Computed values

1. HfCl4 on a 2×2 GaAs(100) surface terminated in As dimers, one H per dimer, intact molecule, surface coverage 0.78 nm^-2: r2SCAN+rVV10 shortest bond from adsorbate Hf to surface As 2.95 Å, largest change in Hf-Cl bond length on adsorption 0.049 Å